Simulation summary

When tetragonal Ba2USe2S2 (No. 139) is calculated with r2SCAN+rVV10, the absorption of a small sphere in water (400 to 700 nm) is 2.9 μm²/μm³ and the absorption of a small sphere in water (700 to 1350 nm) is 1.3 μm²/μm³.
When RbNa2PuF6 (R3) is calculated with r2SCAN+U, the sizes of spin moments (with spin-orbit coupling, Pu) is 4.22 μB and the net spin moment (with spin-orbit coupling) is 4.86 μB per formula unit.
When tetragonal ScW2Al4 (No. 139) is calculated with r2SCAN, the interband ε2 (0.5 eV) is 51, the interband ε2 (0.75 eV) is 42, the interband ε2 (1 eV) is 27, the interband ε2 (1.25 eV) is 23, the interband ε2 (1.5 eV) is 20 and the interband ε2 (2 eV) is 18.
We ran HSE06 on triclinic VO(SO4)·6H2O (No. 2) and found that its calculated band gap is 4.49 eV.
We ran r2SCAN on KNa(O2)3 (P-1) and found that its hole mass (along [1−10]) is 1.2 m_e.
We ran r2SCAN on tetragonal Sr5In2Sn (No. 140) and found that its volume is 38.8 Å³ per atom.
When monoclinic KVOF4 (No. 14) is calculated with r2SCAN, the electrons per atom (filled shells, F 2p) is 5.6 and the band centre from the valence band top (filled shells, F 2p) is -1.81 eV.
When monoclinic K2UO2I4 (No. 12) is calculated with r2SCAN+rVV10 shifted to the HSE06 gap, the refractive index at long wavelengths is 1.93, the electronic permittivity is 3.72, the refractive index at 589 nm is 2.05, the birefringence at long wavelengths is 0.185, the birefringence at 589 nm is 0.315 and the onset of direct absorption at 1 per μm is 2.60 eV.
We ran r2SCAN+rVV10 on monoclinic C12H8CdCl2N2 (No. 15) and found that its distance to the next valence band is 0.04 eV.
We ran r2SCAN on Ca2Pd3Sb2 (C2/m) and found that its calculated band gap is 0.00 eV.
When orthorhombic ordered Cs0.8Rb0.2Br (No. 71) is calculated with r2SCAN + spin-orbit coupling, the valence spin splitting is 0.00 meV, the valence spin splitting coefficient α is 0.00 eV Å, the conduction spin splitting is 0.00 meV and the conduction spin splitting coefficient α is 0.00 eV Å.
When orthorhombic Zr3Rh2PdZnAl2 (No. 38) is calculated with r2SCAN, the states at the Fermi level per eV per atom of its element (Zr 4d) is 0.67, the states at the Fermi level per eV per atom of its element (Rh 4d) is 0.31, the states at the Fermi level per eV per atom of its element (Pd 4d) is 0.17, the states at the Fermi level per eV per atom of its element (Zn 3d) is 0.008 and the states at the Fermi level per eV per atom of its element (Al 3p) is 0.48.
When rhombohedral Co2FeGeO6 (No. 146) is calculated with r2SCAN+U, the electron mass (in the ab plane) is 11 m_e.
When La4NiAu3 (Pmm2) is calculated with r2SCAN, the reflectance (450 nm) is 48 %, the reflectance (550 nm) is 56 %, the reflectance (633 nm) is 60 % and the reflectance (650 nm) is 61 %.
We ran r2SCAN+rVV10 on C14H11IN2S (P-1) and found that its electron density of states mass is 3.1 m_e, its effective density of conduction states at 300 K is 1.4e+20 per cm³, its distance to the next conduction band is 0.35 eV, its hole mass is 3.2 m_e, its hole density of states mass is 3.2 m_e and its effective density of valence states at 300 K is 1.4e+20 per cm³.
We ran r2SCAN on Ta2Be (I4/mcm) and found that its formation energy is -0.19 eV per atom.
We ran HSE06 on triclinic Co2Mn3Sn(PO4)6 (No. 1) and found that its calculated least direct gap is 2.75 eV and its calculated band gap with spin-orbit coupling is 1.95 eV.
When tetragonal Sr2Pd4AgBi3 (No. 115) is calculated with r2SCAN+rVV10, the formation energy is -0.57 eV per atom.
We ran r2SCAN on orthorhombic Mg3In2Al (No. 65) and found that its plasma frequency is 8.77 eV, its rms Fermi velocity is 13.2 ×10⁵ m/s, its resistivity times mean free path is 8.82 ×10⁻¹⁶ Ω m², its lowest plasma frequency is 8.64 eV, its highest plasma frequency is 8.87 eV and its resistivity times mean free path along best axis is 8.60 ×10⁻¹⁶ Ω m².
We ran HSE06 on orthorhombic Mg2Mn3O8 (No. 31) and found that its sizes of the largest moments within atomic spheres (Mn) is 2.62 μB.
When PdRe2O8 (P-3) is calculated with r2SCAN+rVV10, the magnetisation is 0.13 T.
When tetragonal NiRhTeO6 (No. 102) is calculated with r2SCAN+U, the electrons per atom (filled shells, Ni 3d) is 8.1, the band centre from the valence band top (filled shells, Ni 3d) is -3.04 eV, the electrons per atom (filled shells, Rh 4d) is 6.9, the band centre from the valence band top (filled shells, Rh 4d) is -3.38 eV, the electrons per atom (filled shells, Te 5s) is 0.8 and the band centre from the valence band top (filled shells, Te 5s) is -10.78 eV.
We ran r2SCAN on triclinic NaVTcS3 (No. 2) and found that its electron mass (at 13° from c) is 0.48 m_e, its electron mass (at 10° from the normal to the bc plane) is 4.0 m_e and its electron mass (at 9° from the normal to the ac plane) is 4.5 m_e.
When BaCu5Au7 (Imm2) is calculated with r2SCAN, the states at the Fermi level is 0.22 per eV per atom.